formula & case & theory & remark & result \\
\hline
uncovered (0001) face of cobalt & C atom (bonded to O and Mo, and to 3 Co of the surface; one of 2 alike) of intact adsorbed Mo(CO)6, θ = 1.19 nm⁻² & RPBE ΔSCF on r²SCAN+rVV10 geometries & its lab check passed, but had no case like this; at best metastable, as a reacted form is lower & core-level C 1s binding energy (from the Fermi level, calibrated to one measured line) 285.17 eV \\
amorphous ternary oxide containing indium and zinc in a mole ratio of 1 to 5 & O atom (bonded to 4 Zn; to 5 Zn without the defect; 3.04 Å from the defect) at an O vacancy holding one H (charge -1; as H on metal; the missing O was bonded to 4 Zn; nearest metals Zn at 1.8 Å, Zn at 1.9 Å, Zn at 2.2 Å, Zn at 2.8 Å and Zn at 3.4 Å) & LAK on r²SCAN geometries & such values missed their lab check; a learned potential made the glass; it may ionize in a larger cell; metals trap two of the electrons, and in HSE06 such forms are almost never as stable as charge +1; the sign means little, as η is near 1 & quadrupole coupling C_Q of ¹⁷O -3.01 MHz \\